Simulation summary

amorphous Ga2O3, Sb on Ga's site, mean over sites by DFT-HSE06 (remark: this method missed its lab check; a learned potential made the glass) → vertical level above valence band (charge +1 to +2) 1.16 eV, vertical level below conduction band (charge +1 to +2) 2.59 eV, vertical level above valence band (charge +1 to 0) 3.71 eV, vertical level below conduction band (charge +1 to 0) 0.04 eV, vertical level above valence band (charge 0 to +1) 0.47 eV, vertical level below conduction band (charge 0 to +1) 3.28 eV
SiO₂ glass, Se-for-Si substitution, mean over sites by DFT-HSE06 (remark: this method missed its lab check; a learned potential made the glass; HSE06 spreads holes too much in silica) → vertical level above valence band (charge +2 to +1) 3.92 eV, vertical level below conduction band (charge +2 to +1) 3.58 eV, vertical level above valence band (charge +1 to 0) 3.05 eV, vertical level below conduction band (charge +1 to 0) 4.45 eV, vertical level above valence band (charge 0 to +1) 0.16 eV, vertical level below conduction band (charge 0 to +1) 7.34 eV
Al₂MgO₄ glass, Cl-for-O substitution, mean over sites by DFT-HSE06 (remark: this method missed its lab check; a learned potential made the glass; only 1 of 6 sites gave a value) → vertical level above valence band (charge 0 to -1) 5.28 eV, vertical level below conduction band (charge 0 to -1) -0.27 eV
La₂O₃ glass, Mg-for-La substitution, mean over sites by DFT-HSE06 (remark: this method missed its lab check; a learned potential made the glass) → vertical level above valence band (charge 0 to -1) 2.42 eV, vertical level below conduction band (charge 0 to -1) 2.34 eV